Simulation summary

| Compound | Symmetry | Functional | Remark | Result |
|---|---|---|---|---|
| barium bismuth oxide (Ba2Bi2O5) | Ima2, orthorhombic | HSEsol+SOC | - | calculated Eg 0.79 eV |
| SrPdCl6 | R-3 | GLLB-SC | doubtful | hole effective mass (harmonic mean over directions) 3.407 m_0 |
| cesium rubidium potassium sulfide (CsRbK2S2) | P4mm, tetragonal | DD-r2SCANH | - | calculated Eg 4.47 eV |
| cesium tin antimonide (CsSnSb) | R3m, rhombohedral | HSE12s | - | calculated Eg 0.58 eV |